N dopant at the O site of amorphous In-Zn-O with cation ratio In:Zn = 1:3, site: O, original first shell: 3 Zn at 1.95/1.98/2.01 Å + 1 In at 2.22 Å
functional: DD-PBE0
remark: a learned potential made the glass; not checked against measurements, and a related check on crystals missed; one site in one model
incorporation energy of ½N₂ into the O vacancy (initial charge 0, final charge -1, Fermi energy at the CBM, negative if exothermic): -0.67 eV
incorporation energy of ½N₂ into the O vacancy (initial charge +2, final charge -1, Fermi energy at the CBM, negative if exothermic): -2.24 eV

substitutional N at the O site in a-InGaZnO with In:Ga:Zn = 1:1:4, in place of an O atom that was bonded to two Ga (1.84, 1.88 Å) and two Zn (2.02, 2.25 Å)
functional: HISS
remark: a learned potential made the glass; not checked against measurements, and a related check on crystals missed; one site in one model; includes a lasting rearrangement of the glass
incorporation energy of ½N₂ into the O vacancy (initial charge 0, final charge -1, Fermi energy at the CBM, negative if exothermic): -0.72 eV
incorporation energy of ½N₂ into the O vacancy (initial charge +2, final charge -1, Fermi energy at the CBM, negative if exothermic): -1.39 eV

N on O's site in amorphous In-Ga-Zn oxide (In:Ga:Zn = 3:1:1), at an O site originally bonded to Zn at 1.91 Å, In at 2.02 Å, In at 2.03 Å
functional: HSE06 (relaxed in HSE06)
remark: a learned potential made the glass; not checked against measurements, and a related check on crystals missed; one site in one model
incorporation energy of ½N₂ into the O vacancy (initial charge 0, final charge -1, Fermi energy at the CBM, negative if exothermic): 1.44 eV

substitutional Cl at the O site in low-density amorphous InGaZnO₄ (ρ = 4.75 g/cm³), O site coordinated by one Ga (1.88 Å), one Zn (2.01 Å) and two In (2.26, 2.45 Å) in the pristine host
functional: HSE06 hybrid DFT
remark: a learned potential made the glass; not checked against measurements; one site in one model
incorporation energy of ½Cl₂ into the O vacancy (initial charge 0, final charge +1, Fermi energy at the CBM, negative if exothermic): -2.00 eV
incorporation energy of ½Cl₂ into the O vacancy (initial charge +2, final charge +1, Fermi energy at the CBM, negative if exothermic): -2.13 eV

substitutional N at the O site in a-InGaZnO with In:Ga:Zn = 3:2:1, at the position of a host O atom formerly bound to In (2.08 Å), In (2.13 Å) and In (2.27 Å)
functional: HISS
remark: a learned potential made the glass; not checked against measurements, and a related check on crystals missed; one site in one model
incorporation energy of ½N₂ into the O vacancy (initial charge 0, final charge -1, Fermi energy at the CBM, negative if exothermic): 0.18 eV
incorporation energy of ½N₂ into the O vacancy (initial charge +2, final charge -1, Fermi energy at the CBM, negative if exothermic): -0.96 eV

F dopant at the O site of amorphous In-Ga-O with cation ratio In:Ga = 2:1, in place of an O atom that was bonded to two Ga (1.92, 1.93 Å) and two In (2.12, 2.17 Å)
functional: HSE06 (relaxed in HSE06)
remark: a learned potential made the glass; not checked against measurements; one site in one model
incorporation energy of ½F₂ into the O vacancy (initial charge 0, final charge +1, Fermi energy at the CBM, negative if exothermic): -4.80 eV
incorporation energy of ½F₂ into the O vacancy (initial charge +2, final charge +1, Fermi energy at the CBM, negative if exothermic): -4.38 eV

substitutional N at the O site in a-InGaZnO with In:Ga:Zn = 1:3:2, average over sites
functional: HSE06 hybrid DFT
remark: a learned potential made the glass; not checked against measurements, and a related check on crystals missed
incorporation energy of ½N₂ into the O vacancy (initial charge 0, final charge -1, Fermi energy at the CBM, negative if exothermic): -0.06 eV
incorporation energy of ½N₂ into the O vacancy (initial charge +2, final charge -1, Fermi energy at the CBM, negative if exothermic): -0.90 eV

substitutional F at the O site in a-InGaZnO with In:Ga:Zn = 5:1:3, in place of an O atom that was bonded to two Zn (1.91, 1.98 Å) and two In (2.29, 2.50 Å)
functional: HSE06 (relaxed in HSE06)
remark: a learned potential made the glass; not checked against measurements; one site in one model; includes a lasting rearrangement of the glass
incorporation energy of ½F₂ into the O vacancy (initial charge 0, final charge +1, Fermi energy at the CBM, negative if exothermic): -5.51 eV
incorporation energy of ½F₂ into the O vacancy (initial charge +2, final charge +1, Fermi energy at the CBM, negative if exothermic): -4.40 eV

substitutional Cl at the O site in a-InGaZnO with In:Ga:Zn = 1:3:6, first shell of the O site before the defect is introduced: Ga at 1.83 Å, Zn at 1.94, 1.94 and 2.40 Å
functional: HISS
remark: a learned potential made the glass; not checked against measurements; one site in one model
incorporation energy of ½Cl₂ into the O vacancy (initial charge 0, final charge +1, Fermi energy at the CBM, negative if exothermic): -1.03 eV
incorporation energy of ½Cl₂ into the O vacancy (initial charge +2, final charge +1, Fermi energy at the CBM, negative if exothermic): -2.16 eV

F dopant at the O site of amorphous Ga-Zn-O with cation ratio Ga:Zn = 1:2, where the host O had one 1.82 Å bond to Ga and two bonds to Zn of 1.92 and 1.99 Å
functional: HISS
remark: a learned potential made the glass; not checked against measurements; one site in one model
incorporation energy of ½F₂ into the O vacancy (initial charge 0, final charge +1, Fermi energy at the CBM, negative if exothermic): -4.44 eV
incorporation energy of ½F₂ into the O vacancy (initial charge +2, final charge +1, Fermi energy at the CBM, negative if exothermic): -6.38 eV

N on O's site in amorphous In2O3, at an O site originally bonded to In at 2.12 Å, In at 2.13 Å, In at 2.26 Å, In at 2.36 Å
functional: HSE06 (relaxed in HSE06)
remark: a learned potential made the glass; not checked against measurements, and a related check on crystals missed; one site in one model
incorporation energy of ½N₂ into the O vacancy (initial charge 0, final charge -1, Fermi energy at the CBM, negative if exothermic): 0.91 eV
incorporation energy of ½N₂ into the O vacancy (initial charge +2, final charge -1, Fermi energy at the CBM, negative if exothermic): 1.32 eV

F dopant at the O site of amorphous Ga-Zn-O with cation ratio Ga:Zn = 5:1, at the position of a host O atom formerly bound to Ga (1.83 Å), Ga (1.86 Å) and Ga (1.93 Å)
functional: r2SCAN meta-GGA
remark: a learned potential made the glass; not checked against measurements; one site in one model
incorporation energy of ½F₂ into the O vacancy (initial charge 0, final charge +1, Fermi energy at the CBM, negative if exothermic): -3.83 eV
incorporation energy of ½F₂ into the O vacancy (initial charge +2, final charge +1, Fermi energy at the CBM, negative if exothermic): -5.55 eV

substitutional F at the O site in a-InGaZnO with In:Ga:Zn = 1:1:2, oxygen position formerly bound to two zinc atoms at 1.94 and 2.00 Å, indium at 2.12 Å and gallium at 2.14 Å
functional: HSE06 (relaxed in HSE06)
remark: a learned potential made the glass; not checked against measurements; one site in one model; includes a lasting rearrangement of the glass
incorporation energy of ½F₂ into the O vacancy (initial charge 0, final charge +1, Fermi energy at the CBM, negative if exothermic): -3.88 eV
incorporation energy of ½F₂ into the O vacancy (initial charge +2, final charge +1, Fermi energy at the CBM, negative if exothermic): -5.08 eV

substitutional N at the O site in a-InGaZnO with In:Ga:Zn = 2:3:1, where the host O had one 1.83 Å bond to Ga and two bonds to In of 2.01 and 2.33 Å
functional: r2SCAN meta-GGA
remark: a learned potential made the glass; not checked against measurements, and a related check on crystals missed; one site in one model
incorporation energy of ½N₂ into the O vacancy (initial charge 0, final charge -1, Fermi energy at the CBM, negative if exothermic): 0.83 eV
incorporation energy of ½N₂ into the O vacancy (initial charge +2, final charge -1, Fermi energy at the CBM, negative if exothermic): -0.63 eV

substitutional F at the O site in a-InGaZnO with In:Ga:Zn = 5:1:6, nearest neighbors of the original O atom: Zn (1.97 Å), In (2.05 Å), In (2.12 Å), Zn (2.33 Å)
functional: HSE06 hybrid DFT
remark: a learned potential made the glass; not checked against measurements; one site in one model
incorporation energy of ½F₂ into the O vacancy (initial charge 0, final charge +1, Fermi energy at the CBM, negative if exothermic): -4.15 eV
incorporation energy of ½F₂ into the O vacancy (initial charge +2, final charge +1, Fermi energy at the CBM, negative if exothermic): -3.90 eV

F on O's site in amorphous Ga-Zn oxide (Ga:Zn = 1:5), at an O site originally bonded to Zn at 1.89 Å, Zn at 1.94 Å, Zn at 1.96 Å, Zn at 2.19 Å
functional: DD-PBE0
remark: a learned potential made the glass; not checked against measurements; one site in one model
incorporation energy of ½F₂ into the O vacancy (initial charge 0, final charge +1, Fermi energy at the CBM, negative if exothermic): -3.29 eV
incorporation energy of ½F₂ into the O vacancy (initial charge +2, final charge +1, Fermi energy at the CBM, negative if exothermic): -4.92 eV